Simulation summary

When Ti<sub>2</sub>RuNiGe<sub>2</sub> (Pmn2<sub>1</sub>) is calculated with r2SCAN+SOC, the density of states within about 0.4 eV of the Fermi energy is 0.631 states/eV per atom. We ran DFT-r2SCAN on a neutral Ga interstitial in Ga3NP2 (I-4m2) (30-atom cell) and found that its maximum atom-resolved spin moment is 0.126 Bohr magnetons. When La<sub>4</sub>NiPt<sub>5</sub>Mn<sub>2</sub>Si<sub>8</sub> (Fmm2) is calculated with N12, the theoretical electronic band gap is 0.0 eV. We ran rev-vdW-DF2 on ZrPdAg (I4mm) and found that its theoretical electronic band gap is 0.0 eV. When ZrTi4Fe5 (P4/mmm) is calculated with BEEF-vdW, the density of states within about 0.4 eV of the Fermi energy is 0.585 states/eV per atom. When BaBiS<sub>2</sub>F(1 0 0) (P4/nmm) (4.2 Å thick layer) is calculated with DFT (LDA) (remark: doubtful: it includes the strain energy of another functional's geometry), the surface formation energy is 0.4 J/m2. We ran DFT-r2SCAN on the (100) surface of Fe4CoPt3 (I4/mmm) (3.8 Å film) and found that its theoretical electronic band gap is 0.0 eV. We ran optB88-vdW on a slab model of the (110) surface of molybdenum dioxide (MoO<sub>2</sub>) (slab thickness of about 10 Å) and found that its workfunction is 5.5 eV. When the point defect Sb<sub>P</sub> in Sr<sub>4</sub>PSe<sub>2</sub> (P2<sub>1</sub>/m) (1 in every 4 substituted) is calculated with DFT-r2SCAN, the density of states within about 0.4 eV of the Fermi energy is 0.402 states/eV per atom. We ran DFT-PBEsol on Mg substituting for Y in YSi2 (P6/mmm) (1 in 8) and found that its ΔE<sub>sub</sub> is 2.6 eV. When Mn<sub>3</sub>Zn<sub>2</sub>Ga<sub>2</sub>(1 0 0) (C2/m) (13.4 Å thick layer) is calculated with DFT-PBEsol, the net magnetic moment μ is 1.1 μ_B/atom. When InSbS<sub>3</sub> (C2/m) is calculated with HSE06+D3, the theoretical electronic band gap is 1.8 eV. When the neutral point defect V<sub>Nb</sub> (site 1 of 4) in Ti<sub>2</sub>Nb<sub>4</sub>CN<sub>5</sub> (P1) (36-site supercell) is calculated with DFT-PBEsol, the density of states within about 0.4 eV of the Fermi energy is 0.382 states/eV per atom. When AcLaTl<sub>2</sub>Te<sub>2</sub>Se<sub>2</sub> (P2/m) is calculated with DFT-HSE06, the bulk elastic modulus is 30 GPa. When Co<sub>2</sub>Pt<sub>2</sub>Ni<sub>3</sub>(11-20) (R-3m) (6.5 Å thick layer) is calculated with r2SCAN+rVV10, the density of states within about 0.2 eV of the Fermi energy is 0.936 states/eV per atom, the spin polarization near the Fermi level is -67.90 % and the maximum atom-resolved spin moment is 2.169 Bohr magnetons. When the neutral point defect v<sub>Zn</sub> in V<sub>4</sub>ZnC<sub>2</sub>S (P-6m2) (32-atom host supercell, chemical potentials taken from the elemental phases) is calculated with DFT (LDA) (remark: doubtful: it includes the strain energy of another functional's geometry), the energy of formation is 2.4 eV. We ran DFT-r2SCAN on the (010) surface of K2S2O5 (P21/m) (6.1 Å film) and found that its electron affinity is 2.0 eV. When the neutral point defect O<sub>i</sub> in Ti<sub>2</sub>FeIr (Fm-3m) (32-site supercell) is calculated with DFT-r2SCAN, the largest host-atom relaxation distance is 0.425 angstrom. When the point defect Ta<sub>Zr</sub> (3-fold site) in Zr<sub>3</sub>AlC<sub>2</sub> MAX phase (1 in every 24 substituted) is calculated with DFT-r2SCAN, the unit-cell parameter a is 3.329 angstrom, the c-axis lattice parameter is 19.82 angstrom, the average of the 3 shortest interatomic distances from the doping site is 2.148 angstrom and the volumetric strain based on volume per atom is -0.926 %. We ran r2SCAN+D3(BJ) on the neutral point defect Li<sub>i</sub> in Sr<sub>2</sub>YAsO<sub>6</sub> (R-3) (30-site supercell) and found that its theoretical widest band gap in the vicinity of the Fermi level is 3.038 eV and its theoretical E<sub>LUMO</sub> − E<sub>HOMO</sub> is 0.267 eV. When RhZnSn (F-43m) is calculated with PET-OMAD-S (machine-learned potential), the bulk elastic modulus is 110 GPa. We ran r2SCAN+rVV10+SOC on the neutral point defect V<sub>Y</sub> in YRh<sub>2</sub>Zn<sub>3</sub> (P6/mmm) (36-site supercell) and found that its density of states within about 0.4 eV of the Fermi energy is 0.549 states/eV per atom. When a sheet of WMo2Se4Te2 (Cm) (2 layers) is calculated with TASK, the theoretical electronic band gap is 0.9 eV. We ran DFT-r2SCAN on the point defect Bi<sub>Se</sub> in wurtzite magnesium selenide (P6<sub>3</sub>mc) (1 in every 36 substituted) and found that its unit-cell parameter a is 4.229 angstrom, its c-axis lattice parameter is 6.860 angstrom, its average of the 4 shortest interatomic distances from the doping site is 2.827 angstrom and its volumetric strain based on volume per atom is 0.988 %.